Relaxed structures from a DFT study of Se on Si's site at the Lomer edge dislocation in Si (Fd-3m)

They can include metastable forms and reference structures, such as a clean host or a free molecule. Learned potentials proposed many of the starting structures, and made any amorphous part.

The defect in the dipole's cell (SeSi559), relaxed in r2SCAN:
560
Lattice="19.118 -19.3038 -1.9265 19.1181 19.3038 1.9234 0 0 15.3992" pbc="T T T"
Si 19.199 -17.25 -0.003
Si 21.216 -15.866 -0.004
Si 17.392 -15.841 -0.002
Si 15.897 -11.678 0
Si 19.63 -11.739 -0.003
Si 23.471 -11.733 -0.004
Si 12.119 -11.559 0.001
Si 25.451 -10.369 -0.004
Si 10.192 -10.289 -0.005
Si 14.05 -10.296 -0.006
Si 17.786 -10.316 -0.003
Si 21.554 -10.344 -0.003
Si 8.275 -6.47 -0.003
Si 12.118 -6.469 -0.003
Si 15.829 -6.308 -0.004
Si 19.535 -6.193 -0.003
Si 23.398 -6.165 -0.004
Si 27.349 -6.036 -0.003
Si 31.272 -6.036 -0.004
Si 10.196 -5.236 -0.004
Si 6.491 -5.022 -0.003
Si 13.902 -5.02 -0.004
Si 17.584 -4.815 -0.004
Si 21.4 -4.806 -0.003
Si 25.292 -4.741 -0.004
Si 33.332 -4.738 -0.005
Si 29.312 -4.576 -0.003
Si 9.006 -1.242 -0.004
Si 11.389 -1.242 -0.003
Si 5.41 -0.764 -0.003
Si 14.983 -0.762 -0.004
Si 1.537 -0.709 -0.003
Si 18.85 -0.705 -0.004
Si 22.72 -0.667 -0.004
Si 35.9 -0.667 -0.006
Si 26.651 -0.543 -0.009
Si 31.962 -0.542 -0.011
Si 18.848 -18.593 1.922
Si 17.583 -14.485 1.922
Si 21.397 -14.495 1.921
Si 19.534 -13.106 1.922
Si 23.398 -13.135 1.921
Si 15.83 -12.992 1.923
Si 10.195 -9.011 1.923
Si 14.049 -9.01 1.92
Si 17.786 -8.981 1.922
Si 21.555 -8.954 1.921
Si 25.45 -8.934 1.921
Si 29.311 -8.926 1.921
Si 8.262 -7.747 1.921
Si 12.127 -7.746 1.921
Si 15.895 -7.623 1.92
Si 19.632 -7.56 1.922
Si 23.473 -7.567 1.921
Si 27.376 -7.483 1.921
Si 10.197 -3.991 1.921
Si 6.585 -3.72 1.922
Si 13.81 -3.717 1.921
Si 17.396 -3.459 1.921
Si 21.218 -3.436 1.921
Si 25.163 -3.343 1.919
Si 33.456 -3.336 1.917
Si 29.308 -3.115 1.921
Si 8.507 -2.476 1.921
Si 11.886 -2.476 1.921
Si 4.986 -2.098 1.923
Si 15.409 -2.094 1.921
Si 19.203 -2.048 1.921
Si 23.059 -2.018 1.921
Si 35.564 -2.019 1.92
Si 27.061 -1.894 1.922
Si 31.556 -1.89 1.921
Si 7.941 1.896 1.922
Si 12.453 1.896 1.921
Si 3.938 2.022 1.923
Si 16.451 2.022 1.921
Si 20.304 2.05 1.921
Si 24.089 2.09 1.923
Si 34.525 2.096 1.923
Si 27.609 2.469 1.939
Si 31.009 2.469 1.939
Si 10.197 3.112 1.922
Si 6.045 3.343 1.922
Si 14.346 3.347 1.921
Si 18.29 3.441 1.921
Si 22.107 3.465 1.922
Si 25.687 3.713 1.93
Si 32.927 3.718 1.93
Si 8.258 7.484 1.922
Si 12.13 7.484 1.922
Si 16.034 7.571 1.921
Si 19.873 7.566 1.921
Si 23.607 7.624 1.923
Si 27.386 7.743 1.925
Si 10.195 8.928 1.922
Si 14.056 8.936 1.922
Si 17.95 8.96 1.922
Si 21.718 8.987 1.921
Si 25.454 9.005 1.918
Si 23.682 12.994 1.92
Si 16.107 13.139 1.922
Si 19.974 13.11 1.921
Si 18.109 14.498 1.922
Si 21.927 14.487 1.921
Si 29.309 3.962 1.972
Si 19.2 -17.249 3.846
Si 21.217 -15.866 3.846
Si 17.391 -15.842 3.846
Si 15.897 -11.678 3.846
Si 19.632 -11.738 3.846
Si 23.472 -11.732 3.846
Si 12.127 -11.555 3.846
Si 25.452 -10.368 3.846
Si 10.192 -10.294 3.846
Si 14.052 -10.294 3.846
Si 17.787 -10.317 3.847
Si 21.556 -10.343 3.846
Si 8.274 -6.472 3.846
Si 12.118 -6.47 3.845
Si 15.828 -6.309 3.846
Si 19.535 -6.192 3.846
Si 23.398 -6.164 3.846
Si 27.348 -6.035 3.846
Si 31.272 -6.036 3.846
Si 10.195 -5.237 3.846
Si 6.491 -5.022 3.846
Si 13.901 -5.02 3.846
Si 17.583 -4.815 3.846
Si 21.4 -4.804 3.846
Si 25.291 -4.738 3.845
Si 33.331 -4.736 3.844
Si 29.312 -4.577 3.846
Si 9.006 -1.243 3.846
Si 11.388 -1.242 3.846
Si 5.412 -0.765 3.847
Si 14.981 -0.762 3.846
Si 1.54 -0.709 3.848
Si 18.847 -0.706 3.846
Si 22.717 -0.668 3.847
Si 35.903 -0.667 3.845
Si 26.654 -0.549 3.849
Si 31.961 -0.547 3.848
Si 7.547 0.545 3.847
Si 12.848 0.546 3.846
Si 3.604 0.668 3.848
Si 16.789 0.67 3.846
Si 20.66 0.709 3.845
Si 24.527 0.762 3.849
Si 34.094 0.764 3.848
Si 10.195 4.573 3.847
Si 6.172 4.741 3.847
Si 14.216 4.743 3.846
Si 18.106 4.81 3.846
Si 21.916 4.819 3.846
Si 25.597 5.022 3.85
Si 33.02 5.026 3.85
Si 8.234 6.036 3.847
Si 12.157 6.037 3.847
Si 16.108 6.169 3.846
Si 19.968 6.199 3.847
Si 23.67 6.31 3.846
Si 27.383 6.466 3.848
Si 31.234 6.468 3.847
Si 21.721 10.322 3.846
Si 25.458 10.291 3.844
Si 14.055 10.37 3.847
Si 17.951 10.351 3.846
Si 16.033 11.737 3.846
Si 19.875 11.743 3.846
Si 23.613 11.679 3.844
Si 12.13 11.82 3.847
Si 22.117 15.844 3.846
Si 18.289 15.87 3.846
Si 20.307 17.251 3.846
Si 28.118 1.233 3.853
Si 30.497 1.235 3.855
Si 29.309 5.244 3.865
Si 18.848 -18.593 5.771
Si 17.583 -14.485 5.77
Si 21.397 -14.495 5.771
Si 19.534 -13.106 5.771
Si 23.398 -13.135 5.771
Si 15.83 -12.992 5.77
Si 10.195 -9.01 5.769
Si 14.05 -9.01 5.771
Si 17.787 -8.98 5.771
Si 21.556 -8.953 5.771
Si 25.451 -8.934 5.771
Si 29.311 -8.926 5.771
Si 8.261 -7.747 5.771
Si 12.127 -7.745 5.771
Si 15.895 -7.622 5.772
Si 19.632 -7.559 5.771
Si 23.474 -7.567 5.772
Si 27.376 -7.482 5.771
Si 10.197 -3.991 5.771
Si 6.585 -3.721 5.771
Si 13.81 -3.718 5.771
Si 17.394 -3.459 5.771
Si 21.217 -3.436 5.772
Si 25.157 -3.346 5.772
Si 33.462 -3.341 5.77
Si 29.309 -3.115 5.771
Si 8.508 -2.477 5.771
Si 11.886 -2.476 5.771
Si 4.987 -2.098 5.772
Si 15.408 -2.095 5.771
Si 19.201 -2.048 5.771
Si 23.056 -2.02 5.772
Si 35.567 -2.021 5.77
Si 27.052 -1.899 5.771
Si 31.564 -1.899 5.77
Si 7.942 1.896 5.772
Si 12.452 1.896 5.771
Si 3.939 2.022 5.772
Si 16.45 2.022 5.771
Si 20.302 2.051 5.771
Si 24.092 2.094 5.771
Si 34.522 2.099 5.77
Si 27.609 2.471 5.771
Si 31.005 2.475 5.772
Si 10.197 3.112 5.772
Si 6.046 3.343 5.772
Si 14.345 3.347 5.771
Si 18.289 3.441 5.77
Si 22.107 3.463 5.77
Si 25.689 3.717 5.77
Si 32.925 3.721 5.77
Si 29.305 3.976 5.77
Si 8.259 7.484 5.772
Si 12.129 7.484 5.772
Si 16.034 7.571 5.771
Si 19.871 7.567 5.771
Si 23.607 7.624 5.77
Si 27.377 7.747 5.77
Si 10.195 8.928 5.772
Si 14.056 8.936 5.771
Si 17.949 8.962 5.771
Si 21.717 8.986 5.77
Si 25.452 9.009 5.77
Si 23.683 12.993 5.77
Si 16.106 13.142 5.77
Si 19.974 13.111 5.771
Si 18.109 14.5 5.771
Si 21.928 14.487 5.771
Si 19.199 -17.25 7.696
Si 21.216 -15.866 7.696
Si 17.392 -15.841 7.694
Si 15.897 -11.677 7.693
Si 19.63 -11.738 7.696
Si 23.471 -11.732 7.696
Si 12.119 -11.558 7.691
Si 25.452 -10.368 7.696
Si 10.192 -10.288 7.697
Si 14.05 -10.296 7.697
Si 17.787 -10.315 7.696
Si 21.555 -10.343 7.696
Si 8.274 -6.47 7.695
Si 12.118 -6.468 7.695
Si 15.829 -6.307 7.696
Si 19.535 -6.192 7.697
Si 23.398 -6.164 7.697
Si 27.348 -6.035 7.697
Si 31.272 -6.036 7.695
Si 10.195 -5.237 7.696
Si 6.49 -5.021 7.697
Si 13.902 -5.019 7.696
Si 17.584 -4.814 7.697
Si 21.4 -4.804 7.697
Si 25.291 -4.738 7.698
Si 33.331 -4.736 7.697
Si 29.312 -4.576 7.695
Si 9.006 -1.243 7.696
Si 11.388 -1.242 7.696
Si 5.412 -0.765 7.697
Si 14.981 -0.762 7.696
Si 1.54 -0.709 7.697
Si 18.847 -0.706 7.696
Si 22.717 -0.667 7.697
Si 35.902 -0.667 7.694
Si 26.654 -0.548 7.693
Si 31.961 -0.547 7.692
Si 7.547 0.545 7.697
Si 12.848 0.546 7.696
Si 3.604 0.668 7.697
Si 16.789 0.67 7.695
Si 20.66 0.709 7.696
Si 24.527 0.762 7.692
Si 34.093 0.765 7.692
Si 28.118 1.233 7.69
Si 30.497 1.236 7.689
Si 10.195 4.573 7.697
Si 6.172 4.741 7.697
Si 14.216 4.743 7.696
Si 18.105 4.81 7.695
Si 21.916 4.819 7.695
Si 25.597 5.022 7.69
Si 33.02 5.026 7.689
Si 29.309 5.245 7.674
Si 8.234 6.036 7.697
Si 12.157 6.037 7.696
Si 16.108 6.169 7.696
Si 19.968 6.199 7.694
Si 23.67 6.31 7.694
Si 27.383 6.466 7.692
Si 31.233 6.469 7.692
Si 21.72 10.323 7.695
Si 25.458 10.292 7.695
Si 14.055 10.37 7.697
Si 17.949 10.353 7.696
Si 16.031 11.74 7.696
Si 19.874 11.744 7.696
Si 23.612 11.68 7.696
Si 12.13 11.82 7.697
Si 22.118 15.844 7.696
Si 18.291 15.869 7.696
Si 20.309 17.251 7.696
Si 18.844 -18.593 9.62
Si 17.582 -14.485 9.619
Si 21.395 -14.496 9.621
Si 19.533 -13.106 9.621
Si 23.397 -13.136 9.621
Si 15.834 -12.988 9.619
Si 10.195 -9.004 9.618
Si 14.051 -9.007 9.62
Si 17.787 -8.981 9.621
Si 21.555 -8.954 9.621
Si 25.45 -8.934 9.621
Si 29.311 -8.926 9.62
Si 8.26 -7.744 9.621
Si 12.129 -7.743 9.621
Si 15.896 -7.621 9.621
Si 19.632 -7.56 9.622
Si 23.473 -7.567 9.621
Si 27.376 -7.482 9.621
Si 10.197 -3.99 9.621
Si 6.585 -3.719 9.621
Si 13.811 -3.717 9.621
Si 17.396 -3.458 9.622
Si 21.219 -3.436 9.623
Si 25.163 -3.343 9.624
Si 33.456 -3.336 9.623
Si 29.307 -3.115 9.621
Si 8.507 -2.476 9.621
Si 11.886 -2.476 9.621
Si 4.986 -2.097 9.622
Si 15.409 -2.094 9.621
Si 19.204 -2.047 9.621
Si 23.059 -2.017 9.622
Si 35.564 -2.018 9.62
Si 27.06 -1.893 9.62
Si 31.555 -1.89 9.619
Si 7.941 1.896 9.622
Si 12.453 1.896 9.621
Si 3.938 2.022 9.622
Si 16.451 2.022 9.621
Si 20.304 2.05 9.62
Si 24.088 2.091 9.618
Si 34.525 2.097 9.616
Si 27.609 2.469 9.603
Si 31.009 2.47 9.604
Si 10.197 3.112 9.621
Si 6.045 3.343 9.622
Si 14.346 3.347 9.621
Si 18.29 3.441 9.62
Si 22.107 3.465 9.618
Si 25.686 3.713 9.61
Si 32.927 3.719 9.609
Si 29.309 3.963 9.569
Si 8.259 7.484 9.622
Si 12.13 7.484 9.621
Si 16.034 7.57 9.621
Si 19.872 7.567 9.619
Si 23.606 7.624 9.617
Si 27.385 7.744 9.614
Si 10.195 8.928 9.622
Si 14.056 8.936 9.621
Si 17.949 8.962 9.62
Si 21.717 8.987 9.62
Si 25.453 9.006 9.621
Si 23.681 12.995 9.62
Si 16.106 13.141 9.623
Si 19.973 13.111 9.621
Si 18.109 14.5 9.622
Si 21.927 14.488 9.621
Si 29.311 5.312 11.392
Si 19.181 -17.248 11.546
Si 21.204 -15.866 11.546
Si 17.371 -15.835 11.546
Si 15.897 -11.68 11.546
Si 19.631 -11.739 11.546
Si 23.471 -11.733 11.546
Si 12.123 -11.546 11.545
Si 25.452 -10.369 11.546
Si 10.193 -10.282 11.545
Si 14.055 -10.291 11.545
Si 17.787 -10.316 11.546
Si 21.554 -10.344 11.546
Si 8.274 -6.469 11.546
Si 12.118 -6.467 11.545
Si 15.829 -6.307 11.546
Si 19.535 -6.192 11.546
Si 23.398 -6.165 11.547
Si 27.349 -6.036 11.546
Si 31.271 -6.036 11.546
Si 10.196 -5.236 11.546
Si 6.49 -5.021 11.546
Si 13.902 -5.019 11.546
Si 17.585 -4.814 11.546
Si 21.401 -4.805 11.547
Si 25.292 -4.74 11.547
Si 33.332 -4.738 11.545
Si 29.312 -4.576 11.545
Si 9.006 -1.242 11.546
Si 11.389 -1.242 11.546
Si 5.41 -0.764 11.547
Si 14.982 -0.762 11.546
Si 1.537 -0.708 11.548
Si 18.851 -0.705 11.547
Si 22.72 -0.666 11.548
Si 35.9 -0.667 11.546
Si 7.546 0.546 11.546
Si 12.849 0.546 11.546
Si 3.602 0.668 11.547
Si 16.792 0.67 11.545
Si 20.665 0.709 11.543
Si 24.531 0.764 11.546
Si 34.09 0.766 11.542
Si 28.123 1.242 11.515
Si 30.489 1.246 11.52
Si 10.195 4.573 11.546
Si 6.171 4.741 11.547
Si 14.217 4.743 11.546
Si 18.108 4.809 11.546
Si 21.915 4.82 11.542
Si 25.591 5.018 11.532
Si 33.028 5.022 11.531
Si 8.234 6.035 11.547
Si 12.157 6.037 11.546
Si 16.109 6.168 11.546
Si 19.969 6.2 11.544
Si 23.667 6.313 11.542
Si 21.72 10.322 11.545
Si 25.457 10.294 11.544
Si 14.055 10.37 11.547
Si 17.951 10.35 11.546
Si 16.033 11.737 11.547
Si 19.875 11.743 11.546
Si 23.611 11.681 11.545
Si 12.129 11.821 11.547
Si 22.117 15.845 11.546
Si 18.288 15.871 11.547
Si 20.306 17.252 11.546
Si 26.65 -0.542 11.551
Si 31.962 -0.541 11.551
Si 27.361 6.476 11.552
Si 31.258 6.478 11.551
Si 18.844 -18.593 13.472
Si 17.582 -14.486 13.473
Si 21.395 -14.496 13.47
Si 19.532 -13.106 13.471
Si 23.397 -13.136 13.47
Si 15.834 -12.988 13.473
Si 10.195 -9.005 13.473
Si 14.05 -9.008 13.471
Si 17.786 -8.981 13.471
Si 21.555 -8.955 13.471
Si 25.45 -8.935 13.471
Si 29.311 -8.927 13.47
Si 8.26 -7.744 13.47
Si 12.128 -7.743 13.47
Si 15.896 -7.621 13.471
Si 19.632 -7.56 13.471
Si 23.473 -7.568 13.471
Si 27.376 -7.483 13.471
Si 10.197 -3.99 13.471
Si 6.585 -3.72 13.471
Si 13.81 -3.717 13.471
Si 17.396 -3.458 13.471
Si 21.219 -3.436 13.471
Si 25.159 -3.345 13.471
Si 33.462 -3.34 13.47
Si 29.309 -3.115 13.471
Si 8.508 -2.476 13.471
Si 11.886 -2.475 13.471
Si 4.986 -2.098 13.472
Si 15.409 -2.095 13.471
Si 19.203 -2.047 13.471
Si 23.06 -2.02 13.471
Si 35.566 -2.021 13.469
Si 27.054 -1.893 13.47
Si 31.561 -1.896 13.47
Si 7.939 1.896 13.471
Si 12.455 1.896 13.471
Si 3.93 2.022 13.472
Si 16.459 2.023 13.47
Si 20.319 2.05 13.47
Si 24.115 2.091 13.47
Si 34.492 2.096 13.469
Si 27.543 2.386 13.471
Si 31.049 2.413 13.471
Si 10.197 3.112 13.471
Si 6.041 3.344 13.472
Si 14.349 3.347 13.471
Si 18.301 3.44 13.47
Si 22.122 3.472 13.469
Si 25.694 3.746 13.469
Si 32.913 3.753 13.469
Se 29.292 4.015 13.469
Si 8.258 7.484 13.472
Si 12.13 7.484 13.471
Si 16.035 7.57 13.471
Si 19.873 7.565 13.47
Si 23.608 7.621 13.469
Si 27.382 7.755 13.469
Si 10.195 8.928 13.472
Si 14.056 8.936 13.471
Si 17.95 8.96 13.471
Si 21.718 8.986 13.47
Si 25.449 9.009 13.469
Si 23.681 12.994 13.47
Si 16.107 13.14 13.472
Si 19.974 13.11 13.471
Si 18.109 14.499 13.471
Si 21.927 14.488 13.471
Si 7.546 0.546 15.396
Si 12.849 0.546 15.396
Si 3.602 0.668 15.397
Si 16.792 0.67 15.395
Si 20.665 0.709 15.397
Si 24.531 0.764 15.394
Si 34.09 0.766 15.396
Si 28.124 1.241 15.426
Si 30.49 1.246 15.422
Si 10.195 4.573 15.396
Si 6.171 4.741 15.397
Si 14.217 4.743 15.396
Si 18.108 4.809 15.395
Si 21.917 4.819 15.397
Si 25.591 5.017 15.407
Si 33.028 5.021 15.408
Si 8.234 6.036 15.396
Si 12.157 6.036 15.396
Si 16.109 6.168 15.396
Si 19.969 6.199 15.395
Si 23.668 6.313 15.397
Si 27.362 6.474 15.387
Si 31.258 6.478 15.386
Si 21.721 10.322 15.395
Si 25.457 10.293 15.395
Si 14.055 10.37 15.396
Si 17.951 10.35 15.396
Si 16.033 11.737 15.396
Si 19.875 11.743 15.395
Si 23.612 11.681 15.394
Si 12.129 11.82 15.396
Si 22.118 15.844 15.396
Si 18.29 15.869 15.396
Si 20.308 17.251 15.396
Si 29.312 5.31 15.548
